{"compound": "Y2Rh3Si", "space_group": "R-3m", "method": "r2SCAN+SOC", "calculated energy gap [eV]": 0.0}
{"compound": "Ba2SrIn3Sn3H3", "space_group": "R3", "method": "PBE0+SOC", "calculated energy gap [eV]": 1.3}
{"compound": "TiNb5", "space_group": "Cmmm", "system": "at 10 GPa", "method": "HSE03", "calculated energy gap [eV]": 0.0}
{"compound": "tetragonal YTiWIr2 intermetallic", "space_group": "I-4m2, No. 119", "method": "HSE", "calculated energy gap [eV]": 0.0}
{"compound": "orthorhombic MgSiO3", "space_group": "Cmcm, No. 63", "system": "in the MgGeO3 lattice", "method": "HLE17", "calculated energy gap [eV]": 4.3, "observed": "unstrained MgSiO3 (enstatite, Pbca): band gap 8.8 eV (300 K, normal-incidence specular reflectance)"}
{"compound": "InAl3N4", "space_group": "R3m", "system": "+3.6% biaxial strain in the (0001) plane", "method": "DD-r2SCANH", "calculated energy gap [eV]": 3.1}
{"compound": "CeFeGe3", "space_group": "I4mm", "method": "HSE", "calculated energy gap [eV]": 0.0, "observed": "band gap 0 eV (BaNiSn3 type, a metal, no gap)"}
{"compound": "orthorhombic In2Al2NP3", "space_group": "Pmm2, No. 25", "system": "uniaxial [010] strain of -1.5%", "method": "HSE", "calculated energy gap [eV]": 0.8}